Calculated properties

| Compound | System | Theory | Remark | Total electron-impact ionization cross section at 70 eV [Å²] | Total electron-impact ionization cross section at 100 eV [Å²] | Total electron-impact ionization cross section at 200 eV [Å²] | Total electron-impact ionization cross section at 500 eV [Å²] | Total electron-impact ionization cross section at 1000 eV [Å²] |
|---|---|---|---|---|---|---|---|---|
| gaseous PdS | name: palladium monosulfide | binary-encounter-Bethe (BEB) theory on G0W0 levels//ωB97X-D3(BJ) | not checked against measurements | 10.9 | 10.6 | 8.46 | 5.04 | 3.07 |
| gaseous Ti(tBu)Cl3 | name: (tert-butyl)trichlorotitanium | binary-encounter-Bethe (BEB) theory on G0W0 levels//ωB97X-D3(BJ) | not checked against measurements | 25.2 | 24.4 | 19.1 | 11.1 | 6.69 |
| gaseous TeH(SH) | name: hydrido(sulfanyl)tellurium | binary-encounter-Bethe (BEB) theory on G0W0 levels//ωB97X-D3(BJ) | not checked against measurements | 10.2 | 9.32 | 6.73 | 3.67 | 2.16 |
| gaseous InMe2Br | name: bromodimethylindium | binary-encounter-Bethe (BEB) theory on G0W0 levels//ωB97X-D3(BJ) | not checked against measurements | 15.4 | 14.7 | 11.6 | 6.81 | 4.15 |